Simulation summary

Crystal; Case; Method; Result
the gas-phase ligand exchange SiHCl3 + Zn(C2H5)2 → SiHCl2CH2CH3 + Zn(C2H5)Cl; -; ωB97X-D3(BJ); "d(Si–C) of the new bond in the first product 1.85 Å; MBO(Si–C) for the new bond in the first product 1.10; charge on Si in the first product from Hirshfeld population analysis 0.36 e; new Zn–Cl bond length in the second product 2.11 Å; second-product Mayer bond order for the newly created Zn–Cl bond 1.02; q(Zn) (Hirshfeld, second product) 0.50 e"
reactant complex of the gas-phase reaction HfCpCl3 + Si(OCH3)(OSiH3)3 → Hf(CH3O)Cl3 + Si(OSiH3)3(cyclo[CHCHCHCHCH]); "singlet; second reactant: a molecular model of a methoxy group; surface modeled: silica"; ωB97X-D3(BJ); "r_Si–C (bond formed during the reaction) 3.45 Å; MBO(Si–C) for the bond formed during the reaction 0.00"